Computed values

Calculations on tetragonal YMn2B2(100) (I4/mmm, #139) (6.9 Å thin film) with HSE06 yield a magnetization M of 1.12 μ_B/atom.

Calculations on Ti3VN4 (Pm-3m) with r²SCAN yield a magnetization M of 0.21 μ_B/atom.

With HISS, we obtain for monoclinic PdPtNi3 (Pm, #6) (remark: doubtful: the cells may be in different spin or electronic states, so their differences needn't come from the stated change) a magnetization M of 0.75 μ_B/atom.

Calculations on the (110) surface of cubic NpTe (neptunium monotelluride) (Fm-3m, #225) (10.8 Å thin film) with r²SCAN yield a magnetization M of 2.32 μ_B/atom.

With HSEsol, we obtain for tetragonal Pr2Fe2O3Se2 (I4/mmm, #139) a magnetization M of 1.33 μ_B/atom.

With r²SCAN, we obtain for rhombohedral RbErO2(11-20) (R-3m, #166) (3.4 Å thin film) (remark: doubtful: the cell isn't fully relaxed) a magnetization M of 0.75 μ_B/atom.

Calculations on tetragonal Fe2Pt2Ni3 (I4/mmm, #139) with BLYP+SOC yield a magnetization M of 1.09 μ_B/atom.

Calculations on rock-salt thulium antimonide with HSEsol yield a magnetization M of 0.75 μ_B/atom.